First-principles data

single N atom inserted into amorphous Ir45Ta55, arithmetic mean over the sampled cells, lowest-energy position by DFT (r2SCAN) (remark: a learned potential made the glass) -> d_min(N–host) 2.10 angstrom, coordination number of N 6